Computed values

- substitutional Hf at the Si site 2.6 Å below the Si/Ti-terminated Ti₅Si₃(0001) surface: RPBE on rescaled rev-vdW-DF2 geometries (remark: the same calculation in rev-vdW-DF2 missed its lab check on pure metals) substitution energy (Hf taken from solid Hf, Si returned to solid Si) 3.48 eV, segregation energy (from the like site 5.1 Å deep, negative if this site is favored) -0.33 eV
- Ga substituted at the Ir position in non-crystalline Ir₄₅Ta₅₅, averaged over sites: PBEsol on r²SCAN geometries (remark: not checked against measurements; a learned potential made the glass; only 2 sites gave a value) substitution energy (against bulk Ga and bulk Ir) 0.38 eV
- H substituting for one Si atom at a depth of 2.3 Å in Mo/Si-terminated tetragonal MoSi₂(110), H sitting off-center within the vacancy, E_f of the vacancy included: RPBE on rescaled rev-vdW-DF2 geometries (remark: the same calculation in rev-vdW-DF2 missed its lab check on pure metals) substitution energy (H taken from gaseous ½ H2, Si returned to solid Si) 2.64 eV, segregation energy (from the like site 4.5 Å deep, negative if this site is favored) 0.35 eV
- Sc in place of one Co atom 4.3 Å below the Co/Si-terminated CoSi(100) surface: r²SCAN+rVV10 on rescaled rev-vdW-DF2 geometries (remark: the same calculation in rev-vdW-DF2 missed its lab check on pure metals; the slab may have a lower magnetic state; the clean slab may be magnetic) substitution energy (Sc taken from solid Sc, Co returned to ferromagnetic solid Co) 2.32 eV
- single rhodium atom substituted into the copper lattice 2.5 Å beneath the (110) face: RPBE on rescaled rev-vdW-DF2 geometries (remark: the same calculation in rev-vdW-DF2 missed its lab check on pure metals) substitution energy (Rh taken from solid Rh, Cu returned to solid Cu) 0.09 eV, segregation energy (from the like site 3.7 Å deep, negative if this site is favored) 0.17 eV
- H substituting for one Si atom at a depth of 0.5 Å in Si/Ti-terminated C54-TiSi₂(131), axes a < b < c, H sits at the side of the vacancy, whose formation is included: r²SCAN+rVV10 on rescaled rev-vdW-DF2 geometries (remark: the same calculation in rev-vdW-DF2 missed its lab check on pure metals) substitution energy (H taken from gaseous ½ H2, Si returned to solid Si) 1.23 eV, segregation energy (from the like site 4.6 Å deep, negative if this site is favored) -0.95 eV
- Ta substituted at the Ni position in non-crystalline Ni₅₅W₄₅, averaged over sites: PBEsol on r²SCAN geometries (remark: not checked against measurements; a learned potential made the glass) substitution energy (against bulk Ta and bulk Ni) 0.40 eV
- single silver atom substituted into the titanium lattice 4.5 Å beneath the (0001) face: BEEF-vdW on rescaled rev-vdW-DF2 geometries (remark: the same calculation in rev-vdW-DF2 missed its lab check on pure metals; magnetic, but relaxed without spin) substitution energy (Ag taken from solid Ag, Ti returned to solid Ti) 0.33 eV
- one hydrogen atom incorporated on the silicon sublattice in the outermost plane of the silicon-terminated (10-12) face of TaSi₂, H sitting off-center within the vacancy, E_f of the vacancy included: r²SCAN+rVV10 on rescaled rev-vdW-DF2 geometries (remark: the same calculation in rev-vdW-DF2 missed its lab check on pure metals) substitution energy (H taken from gaseous ½ H2, Si returned to solid Si) 0.70 eV, segregation energy (from the like site 4.2 Å deep, negative if this site is favored) -1.76 eV
- one antimony atom incorporated on the titanium sublattice of TiSi at 5.1 Å below the Si/Ti-terminated (210) face, axes labelled so that b < c < a: rev-vdW-DF2 (remark: this method missed its lab check on pure metals) substitution energy (Sb taken from gaseous SbH3 minus 3/2 H2, Ti returned to solid Ti) 3.47 eV
- single Zn-for-Ta substitution 0.6 Å deep in the N-terminated ε-TaN(10-11) slab: rev-vdW-DF2 (remark: this method missed its lab check on pure metals) substitution energy (Zn taken from solid Zn, Ta returned to solid Ta) 1.73 eV, segregation energy (from the like site 3.7 Å deep, negative if this site is favored) -2.24 eV
- K substituted at the Nb position in non-crystalline Ni₆₀Nb₄₀, averaged over sites: r2SCAN meta-GGA (remark: not checked against measurements; a learned potential made the glass; only 2 sites gave a value) substitution energy (against bulk K and bulk Nb) 4.49 eV